First-principles data

PBEsol run on rutile TiO2 with 1 Ga for Ti and 1 P for Ti in 16 formula units, lowest arrangement found, stress-free, space group P1 (remark: not checked against measurements; the rutile cell can't hold a distortion that may lower it) finished: calculated band-gap energy = 2.04 eV